CoIr₃Ni₃Ru₅ (space group Imm2, No. 44) by r2SCAN → mean distance from Ni to its 12 nearest neighbours 2.629 Å
Pt₂NiCo₂ (space group Amm2, No. 38) by r2SCAN → mean distance from Ni to its 12 nearest neighbours 2.627 Å
RhNi2Pt2 (space group C2/m) by r2SCAN → mean distance from Ni to its 12 nearest neighbours 2.658 Å, mean distance from Pt to its 12 nearest neighbours 2.670 Å
Pd₄Ni₂Co₆Fe₃ (space group Cm, No. 8) by PBEsol → mean distance from Ni to its 12 nearest neighbours 2.563 Å, mean distance from Pd to its 12 nearest neighbours 2.576 Å
Ni₈PtFeMn₂ (space group Cm, No. 8) by r2SCAN → mean distance from Ni to its 12 nearest neighbours 2.536 Å
NiMn₅Pd₂Pt₄Fe₄ (space group P2/m, No. 10) by PBEsol (remark: not the ground state) → mean distance from Ni to its 12 nearest neighbours 2.622 Å, mean distance from Mn to its 12 nearest neighbours 2.661 Å